Computed values

transition-state theory on HSE06-D3(BJ)//r2SCAN+rVV10 run on amorphous HfO2 with 6.7 OH per nm², reaction O-H* + Ru(tmm)(CO)3 → O-Ru(CO)3(tmm·H)* (Ru(tmm)(CO)3 = tricarbonyl(trimethylenemethane)ruthenium) at a full inhibitor layer of ethanol (bound by EtOH + OH* → C2H5O* + H2O; 5.9 per nm²), less one molecule per cell,, 1.19 nm² cell, gas at 10 Pa (remark: not checked against measurements; from a constrained structure, not a true saddle; one patch of a glass that a learned potential made; with estimated vibrations) finished: log10 of the rate constant of the reaction from the adsorbed state in s⁻¹ (250 °C) = -11.1